Computed values

Compound, Symmetry, Functional, Result
CsSm(SeO3)2, C2/c, r2SCAN shifted to the HSE06 gap, n∞ 1.82; electronic part of the relative permittivity (εel) 3.31; optical constant n at 589 nm 1.85; long-wavelength birefringence 0.097; birefringence at 589 nm 0.104; Abbe value 39
Zn₆PdRhBa₂, #225, r2SCAN, Rh–Zn nearest-neighbor distance 2.42 Å; Pd–Zn nearest-neighbor distance 2.46 Å; Ba–Zn nearest-neighbor distance 3.45 Å
Ta₂TeSe₈, #97, r2SCAN+rVV10, average atomic basin volume of tantalum from Bader analysis 12.9 Å3; average atomic basin volume of tellurium from Bader analysis 36.9 Å3; average atomic basin volume of selenium from Bader analysis 27.8 Å3
Lu5Os2O12, C2/m, r2SCAN, binding energy per atom relative to free atoms (SOC included) 6.66 eV atom⁻¹